Calculated properties

At the DFT (PBEsol) level, AlIn3Ga2As6 (space group P1) shows a theoretical band gap of 0.17 eV.
According to HSE06@PBE, the (001) surface of SiGe (space group Pmma) (5.5 Å film, hydrogen-capped) has a theoretical band gap of 2.61 eV. Experiment gives Si0.5Ge0.5 (alloy, amorphous) an optical gap of 1.43 eV (film, hydrogenated a-Si,Ge:H, about 50 at.% Ge, magnetron sputtered, Tauc plot).
According to DFT (PBE), the (010) surface plane of Ta2O5 (tantalum pentoxide) (space group Cmmm) (19.7 Å film) has a theoretical band gap of 1.00 eV. Measurements on bulk Ta2O5 (phase not stated) find a band gap of 4.0 eV (approximate).
At the DFT (PBE) level, PtAgIrAu3 (space group P4mm) shows a theoretical band gap of 0.00 eV.